DFT results

Calculations on a CdI₂-type ZnCl₂ bilayer with antiparallel AbC AcB stacking (sites labeled bottom to top, uppercase for anions and lowercase for cations) with r2SCAN+rVV10 (remark: rough, as the fitted sliding curve is poor) yield an interlayer shear mode of rigid layers of 17.5 cm-1.